Task: estimate the SOGGA result for NbHf₃C₄ in Cmmm.
Answer: formation energy per atom -0.9 eV per atom